DFT results

Within PBEsol, Sn₃Ge (space group P-4m2) is found to have a near-Fermi-level density of states (DOS, window half-width ≈ 0.4 eV) of 0.106 states/eV per atom and a ΔE_mix vs. Fd-3m Ge and Fd-3m Sn of 32.52 meV/atom.

TaNbTeSe₇ (space group P1) was studied in PBE, where its near-Fermi-level density of states (DOS, window half-width ≈ 0.4 eV) equals 0.280 states/eV per atom.